An O atom (neighbours Zn at 1.92 Å (which has 4 O), Ga at 2.02 Å (5 O), In at 2.26 Å (5 O), In at 2.37 Å (5 O); 2.54 Å from the defect) at an O vacancy (charge +1; the missing O was bonded to 2 In and 2 Zn; nearest metals In at 1.8 Å, Zn at 1.8 Å, Zn at 2.4 Å, In at 2.4 Å and Zn at 3.7 Å) in In-Ga-Zn oxide (amorphous, 2:1:3 metal atomic ratio) was studied in DFT (r2SCAN) (remark: not checked against measurements; a learned potential made the glass; it may ionize in a larger cell; this form is never the stable one in HSE06), where its ¹⁷O isotropic hfcc equals -39.8 MHz, its smallest-magnitude principal value of the ¹⁷O hyperfine tensor equals -27.9 MHz, its principal value of A(¹⁷O) with the second-largest magnitude equals -28.0 MHz and its ¹⁷O hyperfine tensor eigenvalue of greatest magnitude equals -63.4 MHz. Within LAK on r2SCAN geometries, an H atom (of a hydroxyl; nearest O at 0.991 and 1.67 Å; its O has In at 2.08 Å (which has 5 O), In at 2.13 Å (6 O)) at interstitial H (charge -1; as a hydroxyl; nearest metals Ga at 2.4 Å, In at 2.6 Å, In at 2.6 Å, In at 2.6 Å and In at 2.9 Å) in In-Ga-Zn oxide (amorphous, 2:2:1 metal atomic ratio) (remark: such values missed their lab check, which had only other elements; a learned potential made the glass; it may ionize in a larger cell; metals trap two of the electrons, and in HSE06 such forms are almost never as stable as charge +1) is found to have a ²H quadrupole coupling constant C_Q of 0.205 MHz and a quadrupolar asymmetry parameter ηQ of 0.06.